Calculations on a 2-atom Mn cluster on monolayer 1T-SnS2 (lowest form found, including any reaction with the surface) with r2SCAN+rVV10 (remark: an atom lies within the surface; it reacts with the surface, and a lower structure may well be missing) yield a smallest Mn-Mn separation within the cluster of 2.63 angstrom, a shortest adsorbate–S(surface) distance of 2.26 angstrom, a Bader charge transfer from the cluster to the support (positive when the cluster loses electrons) of 1.91 e, a net Hirshfeld spin moment of the cluster of 1.4 Bohr magnetons and an adhesion energy relative to the free cluster frozen in its supported geometry (positive = bound) of 6.14 eV.